When Sr12As5N2 (C2/m) is calculated with r2SCAN+rVV10, the elastic constant (C11) is 62.9 GPa, the elastic constant (C12) is 22.5 GPa, the elastic constant (C13) is 25.0 GPa, the elastic constant (C22) is 67.3 GPa, the elastic constant (C23) is 19.8 GPa and the elastic constant (C33) is 64.8 GPa.
When Y2TeS2 (Immm) is calculated with r2SCAN+rVV10, the elastic constant (C44) is 9.6 GPa, the elastic constant (C55) is 40.0 GPa and the elastic constant (C66) is 27.9 GPa.
When Sm2Mo4O15 (P-1) is calculated with DFT-r2SCAN, the elastic constant (C24) is 2.1 GPa, the elastic constant (C25) is -0.3 GPa, the elastic constant (C26) is -8.0 GPa, the elastic constant (C34) is 1.8 GPa, the elastic constant (C35) is -3.1 GPa and the elastic constant (C36) is -1.2 GPa.
When Sr2Zn4Ge3Bi (P-4m2) is calculated with DFT-r2SCAN, the elastic constant (C11) is 82.4 GPa, the elastic constant (C12) is 56.9 GPa, the elastic constant (C13) is 36.7 GPa, the elastic constant (C33) is 108 GPa, the elastic constant (C44) is 29.8 GPa and the elastic constant (C66) is 27.1 GPa.
We ran DFT-r2SCAN on AgPbF4 (I4/mcm) and found that its elastic constant (C11) is 84.7 GPa, its elastic constant (C12) is 50.5 GPa, its elastic constant (C13) is 57.7 GPa, its elastic constant (C33) is 115 GPa, its elastic constant (C44) is 19.3 GPa and its elastic constant (C66) is 24.1 GPa.
We ran DFT-r2SCAN on La2NiSn6 (Amm2) and found that its elastic constant (C44) is 42.2 GPa, its elastic constant (C55) is 38.4 GPa and its elastic constant (C66) is 53.1 GPa.
We ran r2SCAN+rVV10 on C16H20CuMo6N6O22 (P-1) and found that its elastic constant (C24) is -19.5 GPa, its elastic constant (C25) is 9.9 GPa, its elastic constant (C26) is -12.9 GPa, its elastic constant (C34) is -17.3 GPa, its elastic constant (C35) is 3.3 GPa and its elastic constant (C36) is -10.7 GPa.
When CuNi2Se4 (Cmmm) is calculated with DFT-r2SCAN, the elastic constant (C44) is 35.0 GPa, the elastic constant (C55) is 28.9 GPa and the elastic constant (C66) is 29.1 GPa.
When HgBeTe2 (Pna2_1) is calculated with r2SCAN+rVV10, the elastic constant (C11) is 83.2 GPa, the elastic constant (C12) is 37.7 GPa, the elastic constant (C13) is 26.8 GPa, the elastic constant (C22) is 87.5 GPa, the elastic constant (C23) is 28.7 GPa and the elastic constant (C33) is 106 GPa.
We ran DFT-r2SCAN on BaZrO3 (Imma) and found that its elastic constant (C11) is 288 GPa, its elastic constant (C12) is 78.0 GPa, its elastic constant (C13) is 105 GPa, its elastic constant (C22) is 294 GPa, its elastic constant (C23) is 86.6 GPa and its elastic constant (C33) is 280 GPa.
We ran DFT-r2SCAN on Sc3Ni3Zn (Cmcm) and found that its elastic constant (C44) is 50.2 GPa, its elastic constant (C55) is 38.3 GPa and its elastic constant (C66) is 40.5 GPa.
When ZrTiCo11 (Imm2) is calculated with DFT-r2SCAN, the elastic constant (C11) is 320 GPa, the elastic constant (C12) is 143 GPa, the elastic constant (C13) is 128 GPa, the elastic constant (C22) is 320 GPa, the elastic constant (C23) is 111 GPa and the elastic constant (C33) is 321 GPa.
When Y2NiRuAl (Imm2) is calculated with DFT-r2SCAN, the elastic constant (C11) is 162 GPa, the elastic constant (C12) is 90.3 GPa, the elastic constant (C13) is 86.1 GPa, the elastic constant (C22) is 148 GPa, the elastic constant (C23) is 62.5 GPa and the elastic constant (C33) is 154 GPa.
When SrMnTa2N4 (Cmcm) is calculated with DFT-r2SCAN, the elastic constant (C11) is 332 GPa, the elastic constant (C12) is 153 GPa, the elastic constant (C13) is 107 GPa, the elastic constant (C22) is 398 GPa, the elastic constant (C23) is 121 GPa and the elastic constant (C33) is 357 GPa.
We ran DFT-r2SCAN on beta-UO2(SO4) and found that its elastic constant (C11) is 124 GPa, its elastic constant (C12) is 13.4 GPa, its elastic constant (C13) is 22.3 GPa, its elastic constant (C22) is 19.9 GPa, its elastic constant (C23) is 16.2 GPa and its elastic constant (C33) is 56.6 GPa.
We ran DFT-r2SCAN on Ca2MnGe2 (C2/m) and found that its elastic constant (C44) is 43.8 GPa, its elastic constant (C55) is 48.5 GPa, its elastic constant (C66) is 48.7 GPa, its elastic constant (C15) is -3.2 GPa, its elastic constant (C25) is 4.3 GPa and its elastic constant (C35) is -4.2 GPa.
When La5Mg8Sn8 (C2/m) is calculated with DFT-r2SCAN, the elastic constant (C11) is 104 GPa, the elastic constant (C12) is 25.2 GPa, the elastic constant (C13) is 26.6 GPa, the elastic constant (C22) is 103 GPa, the elastic constant (C23) is 36.6 GPa and the elastic constant (C33) is 86.2 GPa.
We ran DFT-r2SCAN on Ca2Ir4Ga3Al (P-4m2) and found that its elastic constant (C11) is 178 GPa, its elastic constant (C12) is 86.7 GPa, its elastic constant (C13) is 121 GPa, its elastic constant (C33) is 187 GPa, its elastic constant (C44) is 34.9 GPa and its elastic constant (C66) is 43.4 GPa.
When PtNb8S20 (C2/m) is calculated with r2SCAN+rVV10, the elastic constant (C11) is 62.3 GPa, the elastic constant (C12) is 19.3 GPa, the elastic constant (C13) is 30.2 GPa, the elastic constant (C22) is 177 GPa, the elastic constant (C23) is 21.7 GPa and the elastic constant (C33) is 64.1 GPa.
We ran DFT-r2SCAN on ZrRuAl (Cmcm) and found that its elastic constant (C11) is 264 GPa, its elastic constant (C12) is 148 GPa, its elastic constant (C13) is 110 GPa, its elastic constant (C22) is 231 GPa, its elastic constant (C23) is 93.8 GPa and its elastic constant (C33) is 276 GPa.
When Sc6CoRu (I4/mmm) is calculated with DFT-r2SCAN, the elastic constant (C11) is 122 GPa, the elastic constant (C12) is 64.2 GPa, the elastic constant (C13) is 52.6 GPa, the elastic constant (C33) is 92.5 GPa, the elastic constant (C44) is 45.4 GPa and the elastic constant (C66) is 55.1 GPa.
We ran DFT-r2SCAN on OsOF3 (P2_12_12_1) and found that its elastic constant (C11) is 60.2 GPa, its elastic constant (C12) is 22.3 GPa, its elastic constant (C13) is 20.7 GPa, its elastic constant (C22) is 134 GPa, its elastic constant (C23) is 37.6 GPa and its elastic constant (C33) is 98.0 GPa.
When Sr2GaSiP (P21/m) is calculated with r2SCAN+rVV10, the elastic constant (C44) is 26.0 GPa, the elastic constant (C55) is 16.7 GPa, the elastic constant (C66) is 24.4 GPa, the elastic constant (C15) is 4.6 GPa, the elastic constant (C25) is -1.0 GPa and the elastic constant (C35) is 3.5 GPa.
When Ba6Pt2Se (R3) is calculated with DFT-r2SCAN, the elastic constant (C15) is 1.6 GPa.